{"compound": "Mg3Be3NiO8", "space_group": "C2/m", "method": "HSE06", "remark": "doubtful", "hole mass (harmonic mean over directions) [m_e]": 1.558}
{"compound": "Y2Ag2Te3Se", "space_group": "No. 164", "method": "GGA-PBEsol", "remark": "doubtful: the gap is so narrow that the bands may be inverted", "hole mass (harmonic mean over directions) [m_e]": 0.179}
{"compound": "NiV2F12", "space_group": "No. 2", "system": "two-dimensional crystal, 1 layer", "method": "r²SCAN", "remark": "doubtful", "hole mass (harmonic mean over directions) [m_e]": 8.251}
{"compound": "Ca4PoTe3", "space_group": "No. 221", "method": "WC", "hole mass (harmonic mean over directions) [m_e]": 0.286}
{"compound": "Sr2CdSb2", "space_group": "No. 36", "method": "GGA-PBEsol", "hole mass (harmonic mean over directions) [m_e]": 0.220}
{"compound": "MgB2F8", "space_group": "No. 12", "method": "rVV10", "remark": "doubtful", "hole mass (harmonic mean over directions) [m_e]": 7.612}
{"compound": "In2Te5(II)", "system": "two-dimensional crystal, 2 layers", "method": "r²SCAN+D3(BJ)", "remark": "doubtful: the cells may differ in a second way, such as a distortion that only some of them made, so their differences needn't come from the stated change", "hole mass (harmonic mean over directions) [m_e]": 0.638}
{"compound": "Na3Li2RuO4", "space_group": "No. 5", "method": "r²SCAN", "hole mass (harmonic mean over directions) [m_e]": 2.614, "largest spin moment on one atom [μB]": 2.236}
{"compound": "Mg8S6TeSe", "space_group": "No. 121", "method": "AM05", "hole mass (harmonic mean over directions) [m_e]": 0.818}
{"compound": "In2HfSe3", "space_group": "P21/m", "system": "sheet, 1 layer", "method": "LDA", "hole mass (harmonic mean over directions) [m_e]": 0.423}
{"compound": "PbCdSn2S4", "space_group": "No. 12", "method": "MS-PBEl", "hole mass (harmonic mean over directions) [m_e]": 0.224}
{"compound": "NaMg2AlSe4", "space_group": "No. 121", "method": "LDA", "remark": "doubtful", "hole mass (harmonic mean over directions) [m_e]": 0.507}
{"compound": "Ac4Se2TeSH4", "space_group": "C2/m", "method": "GGA-PBEsol", "hole mass (harmonic mean over directions) [m_e]": 0.923, "energy of mixing from Ac2SeTeH2 and Ac2SeSH2 in the P-3m1 structure [meV/atom]": 25.31}
{"compound": "Ca2Pb4TeSe3S2", "space_group": "Pmm2", "method": "r²SCAN-L", "hole mass (harmonic mean over directions) [m_e]": 0.172, "median energy of the optical transitions [eV]": 3.479}
{"compound": "LaBiO3", "space_group": "No. 62", "method": "BEEF-vdW", "hole mass (harmonic mean over directions) [m_e]": 1.287}
{"compound": "Cd2SnSiAs4", "space_group": "No. 82", "method": "mBEEF", "hole mass (harmonic mean over directions) [m_e]": 0.116}
{"compound": "B4Si4Ge4AsP3", "space_group": "No. 81", "method": "r²SCAN", "hole mass (harmonic mean over directions) [m_e]": 0.238, "energy of mixing from BSiGeAs and BSiGeP in the P-4 structure [meV/atom]": 6.555}
{"compound": "PbZnTe2", "space_group": "No. 156", "method": "r²SCAN+D3(BJ)", "hole mass (harmonic mean over directions) [m_e]": 0.233}
{"compound": "NaLiCaMgBr6", "space_group": "R3", "method": "OFR2", "hole mass (harmonic mean over directions) [m_e]": 1.086}
{"compound": "Sc2AgAuSn2S8", "space_group": "No. 44", "method": "r²SCAN", "remark": "doubtful: the gap is so narrow that the bands may be inverted", "hole mass (harmonic mean over directions) [m_e]": 0.576}
{"compound": "Hf3Zr2S5Se5", "space_group": "No. 8", "system": "two-dimensional crystal, 1 layer", "method": "rev-vdW-DF2", "hole mass (harmonic mean over directions) [m_e]": 0.197}
{"compound": "Ga2Te5", "space_group": "No. 36", "system": "two-dimensional crystal, 2 layers", "method": "LDA", "hole mass (harmonic mean over directions) [m_e]": 0.393}
{"compound": "NaAg3ZrSe3S", "space_group": "No. 160", "method": "GGA-PBEsol", "hole mass (harmonic mean over directions) [m_e]": 0.618, "shear modulus (Hill average) [GPa]": 11.55, "Young's modulus (Hill average) [GPa]": 31.30, "highest zone-centre vibration of the computed cell [cm⁻¹]": 374.9, "energy of mixing from NaAg3ZrSe4 and NaAg3ZrS4 in the P-43m structure [meV/atom]": -2.620, "Poisson's ratio (Hill average)": 0.355}
{"compound": "MgZn2Al3Sb3Te3", "space_group": "No. 8", "method": "GGA-PBEsol", "hole mass (harmonic mean over directions) [m_e]": 0.196, "shear modulus (Hill average) [GPa]": 23.37, "Young's modulus (Hill average) [GPa]": 60.47, "highest zone-centre vibration of the computed cell [cm⁻¹]": 313.6, "energy of mixing from ZnAlSbTe and MgAlSbTe in the R3m structure [meV/atom]": 1.489, "Poisson's ratio (Hill average)": 0.294}
{"compound": "In3Al2PSb4", "space_group": "No. 160", "method": "HSE12s", "remark": "doubtful: the gap is so narrow that the bands may be inverted", "hole mass (harmonic mean over directions) [m_e]": 0.114}
{"compound": "Al2S2Se", "space_group": "C2/m", "method": "r²SCAN+D3(BJ)", "hole mass (harmonic mean over directions) [m_e]": 0.654, "shear modulus (Hill average) [GPa]": 19.78, "Young's modulus (Hill average) [GPa]": 50.09, "Poisson's ratio (Hill average)": 0.266}
{"compound": "NiC4N2H8O4", "space_group": "No. 12", "system": "two-dimensional crystal, 1 layer", "method": "optPBE-vdW", "remark": "doubtful", "hole mass (harmonic mean over directions) [m_e]": 1.172}
{"compound": "Y2BiSbO6", "space_group": "No. 146", "method": "rMGGAC", "remark": "doubtful", "hole mass (harmonic mean over directions) [m_e]": 3.178}
{"compound": "Al6AsSb5", "space_group": "No. 5", "method": "TPSS", "hole mass (harmonic mean over directions) [m_e]": 0.228}
{"compound": "In2Al3P2As3", "space_group": "C2", "method": "TM", "hole mass (harmonic mean over directions) [m_e]": 0.256}
{"compound": "Na3LiC2O6", "space_group": "No. 187", "method": "GGA-PBEsol", "remark": "doubtful", "hole mass (harmonic mean over directions) [m_e]": 2.090}
{"compound": "W2SeTe3", "space_group": "P21/m", "method": "LDA", "hole mass (harmonic mean over directions) [m_e]": 1.611}